r2SCAN+rVV10 predicts that SbSe2 (space group C2/m) has an exfoliation energy normalised by in-plane area of 21.4 meV Å⁻², an exfoliation energy of 118 meV/atom and an E_exf (unrelaxed layer) of 26.0 meV Å⁻².
hybrid DFT (HSE06) gives a defect pair of As incorporated on the N sublattice and As incorporated on the N sublattice (AsN–AsN) in hexagonal GaN a (2+/+) level relative to the valence band maximum of 1.13 eV, a (2+/+) level's depth below the conduction band minimum of 2.06 eV, a (+/0) level relative to the valence band maximum of 1.25 eV and a (+/0) level's depth below the conduction band minimum of 1.95 eV.